DFT results

Holes in the valence band of GeS2Se2Sr2 in Ama2, no. 40 was studied in HSE06 with spin–orbit coupling, where its Seebeck coefficient at 600 K (doping 1e+18 per cm³) equals 693 μV/K, its Seebeck coefficient at 600 K (doping 1e+19 per cm³) equals 495 μV/K, its Seebeck coefficient at 600 K (doping 1e+20 per cm³) equals 301 μV/K and its Seebeck coefficient at 600 K (doping 1e+21 per cm³) equals 123 μV/K. Within r2SCAN and r2SCAN+rVV10, Bi2CaMgSr in Cmc2_1, no. 36 is found to have a largest Pockels coefficient of 2.56 pm/V, a largest n3r of 90.3 pm/V and a largest n3r over the permittivity along the field of 4.29 pm/V. Electrons in Au3P11 in Cm was studied in r2SCAN with spin–orbit coupling (remark: The undoped crystal's own electrons and holes change the coefficient by 10 μV/K or more up to 10¹⁸ per cm³ at 600 K and up to 10¹⁹ at 900 K, and the second set's often at heavier doping and lower temperature too. Those values hang on the gap, and on giving electrons and holes the same relaxation time. r2SCAN usually makes a gap too narrow. HSE06 gives these bands a gap of 1.06 eV), where its Seebeck coefficient at 900 K (doping 1e+18 per cm³) equals -45 μV/K, its Seebeck coefficient at 900 K (doping 1e+19 per cm³) equals -449 μV/K, its Seebeck coefficient at 900 K (doping 1e+20 per cm³) equals -296 μV/K and its Seebeck coefficient at 900 K (doping 1e+21 per cm³) equals -114 μV/K. AsIn2Pt8 in P4/mmm, no. 123 was studied in r2SCAN, where its highest phonon frequency equals 236 cm-1, its mean phonon frequency equals 119 cm-1, its Debye temperature of the mean phonon frequency equals 228 K, its widest phonon gap equals 15 cm-1, its zero point energy equals 22.1 meV/atom and its isochoric specific heat at 298 K equals 0.143 J/(g K).